transition-state theory on RPBE//r2SCAN+rVV10 predicts that the reaction OH* + MeSO3H → O3SMe* + H2O (surface group's replacement) on amorphous SiO2 with 4.1×10¹⁴ OH/cm² (1.45 nm² supercell) (remark: not checked against measurements; one patch of a glass that a learned potential made) has a common logarithm of the barrier-crossing frequency per free site, in s⁻¹, from the gas at 1 Torr and 200 °C of -11.5, a common logarithm of the barrier-crossing frequency per free site, in s⁻¹, from the gas at 1 Torr and 300 °C of -9.7, a common logarithm of the barrier-crossing frequency per free site, in s⁻¹, from the gas at 1 Torr and 400 °C of -8.5, a log10 of the rate coefficient in s⁻¹ for crossing the barrier out of the adsorbed state at 100 °C of -4.7, a log10 of the rate coefficient in s⁻¹ for crossing the barrier out of the adsorbed state at 200 °C of -1.4 and a log10 of the rate coefficient in s⁻¹ for crossing the barrier out of the adsorbed state at 300 °C of 0.7.
rev-vdW-DF2//r2SCAN+rVV10 gives the reaction MoO2(acac)2 → C10H13MoO6* + H* (by C-H scission; MoO2(acac)2 = bis(acetylacetonato)dioxomolybdenum) at a full inhibitor layer of aniline (bound by aniline → C6H6N* + ½ H2; 2.0 per nm²), less one molecule per cell, on clean (110) surface of tungsten (surface cell area 1.48 nm²) (remark: not checked against measurements) an energy of the transition state with respect to the separated reactants of -5.03 eV, an Ea from the adsorbed state of 0.25 eV, a change in transition-state energy due to the inhibitor (inhibited − uninhibited, most favorable site on each) of 0.39 eV and a ΔEr for forming the adsorbed products from the non-interacting reactants of -5.95 eV.
PBE0-D3(BJ)//ωB97X-D3(BJ) predicts that the gas-phase dissociative ionization e⁻ + Mo(NtBu)(OH)2 → Mo(NtBu)(OH) + OH⁺ + 2 e⁻ (remark: not checked against measurements; a ground state's spin is unsure) has a minimum energy thermochemically required for the reaction at 0 K of 16.93 eV.
r2SCAN on r2SCAN+rVV10 geometries predicts that 2H-WS2 (P63/mmc) with V on 2% of the W sites (3.7×10²⁰ cm⁻³) (bulk layered crystal, periodic array of neutral dopants, at the undoped r2SCAN+rVV10 lattice, no spin-orbit coupling) (remark: not checked against measurements) has a Fermi level position below the valence band maximum of 0.243 eV and a Fermi level position below the conduction band minimum of 1.361 eV.
r2SCAN predicts that one additional F atom incorporated in an amorphous WSi2 matrix (gas-phase F2 in equilibrium with the half-filled most stable site, ideal-gas approximation, mean over simulation cells) (remark: not checked against measurements; a cell of the glass isn't fully settled; a most stable site has a host atom moved to another place, and a lower one may have been missed; a learned potential made the glass) has a decadic logarithm of the 25 °C gas pressure in bars of -79.3, a decadic logarithm of the 100 °C gas pressure in bars of -61.7 and a decadic logarithm of the 400 °C gas pressure in bars of -30.5.
r2SCAN+rVV10 on rescaled rev-vdW-DF2 geometries gives As in place of one N atom 0.8 Å below the N-terminated ε-TaN(10-11) surface (optimized geometry has As off its nominal site) (remark: the same calculation in rev-vdW-DF2 missed its lab check on pure metals) a substitution energy (As taken from gaseous AsH3 minus 3/2 H2, N returned to gaseous NH3 minus 3/2 H2) of 0.11 eV and an energy of segregation from the corresponding site 4.8 Å deep to this site (negative if favorable) of -4.72 eV.
r2SCAN+rVV10//rev-vdW-DF2 predicts that the surface reaction SiF3N(CH3)2(a) → N(CH3)2(a) + SiF3(a) over Si-terminated IrSi(011) (axes b < a < c) (remark: the same calculation in rev-vdW-DF2 missed its lab check) has a transition-state energy relative to the adsorbed reactant of 0.18 eV and a saddle-point energy with respect to the gaseous reactant of -1.09 eV.
CCSD(T)//PBE0-D3(BJ) gives the gas-phase reaction RhCp(CO)(py) → RhCp(CO) + pyridine (py: pyridine) (remark: not checked against measurements; a ground state's spin is unsure) a bond dissociation energy at 298 K (as an enthalpy) of 158.8 kJ/mol.
ωB97M-V//ωB97X-D3(BJ) predicts that the gas-phase ion-pair formation e⁻ + SiF3(NHtBu) → SiF3⁻ + NHtBu⁺ (rearranged) + e⁻ (remark: not checked against measurements) has a minimum energy thermochemically required for the reaction at 0 K of 7.31 eV.
ωB97M-V//ωB97X-D3(BJ) predicts that the gas-phase dissociation CrOBr⁻ → CrBr + O⁻ (remark: not checked against measurements; unsure, as CCSD(T) disagrees) has a 0 K dissociation energy of 5.15 eV.
PBE0-D3(BJ)//ωB97X-D3(BJ) predicts that the gas-phase dissociative electron attachment e⁻ + AlCl3(py) → AlCl2(py)⁻ (as loosely held pieces) + Cl (py: pyridine) (remark: not checked against measurements; a ground state's spin is unsure) has a minimum energy thermochemically required for the reaction at 0 K of 3.96 eV.
r2SCAN + Landauer transport predicts that the (42-63) twin GB in MoP (WC prototype) (remark: this method missed its lab check on pure metals' clean boundaries) has an AR of 2.61 fΩ m², a mean electron reflection probability of 62.7 % and a Landauer conductance divided by cross-sectional area of 0.2401 ×10¹⁵ S/m².
optB88-vdW//rev-vdW-DF2 gives Mo–Cl bond cleavage in adsorbed MoCl, leaving Mo* and Cl*, on Mo3Si(110) with Si termination (remark: this method puts whole depositions too far uphill) an energy of reaction with all species adsorbed separately of 0.93 eV.
scalar-relativistic r2SCAN predicts that a free pair of neutral osmium and lead atoms (collision: head-on, energy: CM frame, electronic state: lowest found) (remark: not checked against measurements; lacks spin-orbit coupling, which matters here) has a distance of closest approach r0 at E = 1 eV of 2.021 Å, a distance of closest approach r0 at E = 3 eV of 1.946 Å, a distance of closest approach r0 at E = 10 eV of 1.787 Å, a distance of closest approach r0 at E = 30 eV of 1.573 Å and a distance of closest approach r0 at E = 100 eV of 1.295 Å.
HSE06 predicts that orthorhombic Zn2La (Imma) (r2SCAN cell and atomic positions, with b > c > a) has a Sharvin conductance per unit area through the (111) plane of 0.516 ×10¹⁵ S/m².
transition-state theory on ωB97M-V//r2SCAN+rVV10 predicts that the reaction ZnEt2 → ZnEt* + Et* (ZnEt2 = diethylzinc) on amorphous Al2O3 with 7.2 OH per 100 Å² of surface (1.11 nm² supercell, gas pressure 10 Pa) (remark: r2SCAN+rVV10 missed its lab check on sticking probabilities; a higher saddle may lie on the way; a lower path may exist; one patch of a glass that a learned potential made; other bonds change too; the slab has a lower form; with estimated vibrations) has a log10 k_fwd (k_fwd in s⁻¹, adsorbed reactant) at 250 °C of 0.3.
ωB97X-D3(BJ) gives gaseous SnF3 (name: tin trifluoride) a harmonic wavenumber of normal mode 1 of 6 in order of increasing frequency of 153 1/cm, a harmonic wavenumber of normal mode 2 of 6 in order of increasing frequency of 155 1/cm, a harmonic wavenumber of normal mode 3 of 6 in order of increasing frequency of 187 1/cm, a harmonic wavenumber of normal mode 4 of 6 in order of increasing frequency of 624 1/cm, a harmonic wavenumber of normal mode 5 of 6 in order of increasing frequency of 633 1/cm and a harmonic wavenumber of normal mode 6 of 6 in order of increasing frequency of 633 1/cm.
ωB97M-V without VV10//ωB97X-D3(BJ) gives gaseous Ga(CH2SiMe3)Cl2 (name: dichloro(trimethylsilylmethyl)gallium) a dipole moment of 3.46 D.
HSE06-D3(BJ)//r2SCAN+rVV10 gives the etch step (*Ge)2(*GeH)GeH + H2O(g) → (*Ge)2(*GeH)Ge(OH) + H2(g) (H2O replacing H) on Ge(100)-(2×1), with one H on each dimer atom (1.28 nm² cell) (remark: r2SCAN+rVV10 missed its lab check on barriers) an energy barrier from the adsorbed reactants to the transition state of 1.96 eV, an energy of the transition state with respect to the infinitely separated reactants of 1.72 eV, an Ea,rev (from adsorbed products) of 1.68 eV and an overall activation energy (maximum energy rise from any state to any later state, desorption included) of 1.96 eV.
r2SCAN predicts that a pair made of phosphorus at the silicon position and a hydrogen interstitial defect in sinoite (disilicon dinitride oxide) (charge 0, atom: N with 1 P at 1.69 Å and 2 Si at 1.73 to 1.76 Å, 1.7 Å from the defect) has a N Bader charge q (ground state) of -2.22 e and a N Bader charge variation ΔQ with respect to the perfect lattice of 0.09 e.
PBEsol on r2SCAN geometries gives Zr on Ta's site in amorphous Ta4N5 (mean over sites) (remark: not checked against measurements; a learned potential made the glass) a formation energy of the substitutional atom, bulk Zr and Ta references of -1.11 eV.
RPBE-D3//r2SCAN+rVV10 predicts that InCp adsorbed on bare bixbyite In2O3(111) (associative (non-dissociative) adsorption at 0.56 nm⁻²) (remark: not checked against measurements; partly dissociated, with a bond stretched by over 18%; electrons probably enter the slab's conduction band, so it's sensitive to the cell and method; a lower structure may have been missed) has an adsorbate binding energy Eb (more negative = stronger binding) of -0.98 eV.
PBEsol (partly with r2SCAN force constants) + T-matrix gives chromium at the boron position in cubic boron arsenide (F-43m) (charge q = 0, 2S = 3) (remark: not checked against measurements; leaves out scattering by the defect's spin or reorientation; from a small supercell, whose images affect the defect strongly; rough, as an atom is too loosely held to be harmonic) a ν_res for phonon scattering of 0.94 THz.
harmonic transition-state theory on r2SCAN+rVV10//rev-vdW-DF2 predicts that CHCHCHC(a) → CCHCHC(a) + H(a) on the Rh(111) facet (remark: the same calculation in rev-vdW-DF2 missed its lab check on barriers; the slab's lower magnetic state isn't used) has a lg(k_fwd/s⁻¹) at 200 °C of 11.0, a lg(k_fwd/s⁻¹) at 300 °C of 11.4, a lg(k_fwd/s⁻¹) at 400 °C of 11.7 and a lg(k_rev/s⁻¹) at 300 °C, site-normalised, unit coverages of 7.8.